Calculated properties

When orthorhombic BiAl₂Au₅ (Immm) is calculated with r²SCAN, the nearest-neighbour Au–Al distance is 2.55 Å and the nearest-neighbour Au–Bi distance is 2.90 Å.

When cubic CuAg₃Se₂ (I4₁32) is calculated with r²SCAN, the nearest-neighbour Cu–Se distance is 2.32 Å and the nearest-neighbour Ag–Se distance is 2.76 Å.

When trigonal Pd₃P₂Se₆S₂ (P3̄m1) is calculated with r2SCAN+rVV10, the nearest-neighbour P–S distance is 1.92 Å, the nearest-neighbour P–Se distance is 2.28 Å and the nearest-neighbour Pd–Se distance is 2.46 Å.

When monoclinic Sn₂Pd₂La (P2₁/m) is calculated with r²SCAN, the nearest-neighbour Pd–Sn distance is 2.62 Å and the nearest-neighbour La–Pd distance is 3.29 Å.

We ran r²SCAN on monoclinic Tm₃LaS₆ (P2₁/m) and found that its nearest-neighbour Tm–S distance is 2.62 Å and its nearest-neighbour La–S distance is 2.94 Å.

We ran r2SCAN+rVV10 on orthorhombic Ba₄AsBr₃ (Cmmm) and found that its nearest-neighbour Ba–As distance is 3.18 Å and its nearest-neighbour Ba–Br distance is 3.30 Å.

When trigonal Mn₂LiRb₃Br₉ (P3̄m1) is calculated with r2SCAN+U+rVV10, the nearest-neighbour Mn–Br distance is 2.55 Å, the nearest-neighbour Li–Br distance is 2.67 Å and the nearest-neighbour Rb–Br distance is 3.69 Å.

We ran r²SCAN on cubic ZnCo₃N (Pm3̄m) and found that its nearest-neighbour Co–N distance is 1.86 Å and its nearest-neighbour Co–Zn distance is 2.63 Å.

When orthorhombic FeYBa₂O₅ (Cmc2₁) is calculated with r2SCAN+U, the nearest-neighbour Fe–O distance is 1.83 Å, the nearest-neighbour Y–O distance is 2.15 Å and the nearest-neighbour Ba–O distance is 2.69 Å.

When monoclinic Ti₂ScLi₃Se₆ (C2/m) is calculated with r²SCAN, the nearest-neighbour Ti–Se distance is 2.61 Å, the nearest-neighbour Sc–Se distance is 2.69 Å and the nearest-neighbour Li–Se distance is 2.71 Å.

We ran r²SCAN on hexagonal Co₃TaB₂ (P6/mmm) and found that its nearest-neighbour Co–B distance is 2.02 Å and its nearest-neighbour Ta–B distance is 2.75 Å.

We ran r²SCAN on tetragonal Au₂Cu₉Pt (P4/mmm) and found that its nearest-neighbour spacing d(Cu–Cu) is 2.60 Å, its nearest-neighbour Pt–Cu distance is 2.60 Å and its nearest-neighbour Cu–Au distance is 2.63 Å.

We ran r2SCAN+rVV10 on rhombohedral AuBa₂I (R3m) and found that its nearest-neighbour Ba–Au distance is 3.23 Å and its nearest-neighbour Ba–I distance is 3.69 Å.

We ran r²SCAN on monoclinic Ir₃Rh₃Sc₂B₄ (P2/m) and found that its nearest-neighbour Rh–B distance is 2.15 Å, its nearest-neighbour Ir–B distance is 2.16 Å and its nearest-neighbour spacing d(Sc–Sc) is 2.91 Å.

When YAgBr4 (C2/m) is calculated with r2SCAN+rVV10, the nearest-neighbour Y–Br distance is 2.76 Å and the nearest-neighbour Ag–Br distance is 2.82 Å.

We ran r²SCAN on d-type CuKF₃ and found that its nearest-neighbour Cu–F distance is 1.89 Å and its nearest-neighbour K–F distance is 2.84 Å.

We ran r2SCAN+U on monoclinic RhNiSr₂O₆ (P2₁/c) and found that its nearest-neighbour Rh–O distance is 1.93 Å, its nearest-neighbour Ni–O distance is 2.03 Å and its nearest-neighbour Sr–O distance is 2.54 Å.

When tetragonal Zn₅Ti₄Hf (P4/mmm) is calculated with r²SCAN, the nearest-neighbour Ti–Zn distance is 2.70 Å and the nearest-neighbour Hf–Zn distance is 2.84 Å.

When monoclinic RuMo (C2/m) is calculated with r²SCAN, the nearest-neighbour spacing d(Mo–Mo) is 2.58 Å and the nearest-neighbour spacing d(Ru–Ru) is 2.66 Å.

When hexagonal PdBaO₃ (P6₃/mmc) is calculated with r²SCAN, the nearest-neighbour Pd–O distance is 2.01 Å and the nearest-neighbour Ba–O distance is 2.85 Å.

We ran r²SCAN on orthorhombic RuTi₂Sc (Immm) and found that its nearest-neighbour Ti–Ru distance is 2.56 Å and its nearest-neighbour Sc–Ru distance is 2.81 Å.

We ran r²SCAN on rhombohedral Ir₃Mg₂Si (R3̄m) and found that its nearest-neighbour Ir–Si distance is 2.43 Å and its nearest-neighbour spacing d(Mg–Mg) is 2.80 Å.

We ran r2SCAN+U on monoclinic Cr₂Mg₂O₇ (C2/m) and found that its nearest-neighbour Cr–O distance is 1.69 Å and its nearest-neighbour Mg–O distance is 2.04 Å.

When trigonal PuCaCsBr₆ (P3̄1c) is calculated with r2SCAN+U, the nearest-neighbour Pu–Br distance is 2.89 Å, the nearest-neighbour Ca–Br distance is 2.90 Å and the nearest-neighbour Cs–Br distance is 3.65 Å.